shorted metal-ferroelectric-metal structure of Pca2_1 Hf0.5Zr0.5O2(001) with W(110) as top and bottom electrodes, t = 8 cation planes, ordered alloy, bcc W lattice-matched to the film by strain, abrupt single-domain model, P counted from cubic fluorite and pointing bottom to top, interstitial H between planes 2 and 3 (cation planes, from the bottom), one per 79 Å² of interface, uncharged cell
functional: LDA on r2SCAN+rVV10 geometries
remark: not checked against measurements
uncorrected E_form of the added H (reference H2, 0 K): 0.76 eV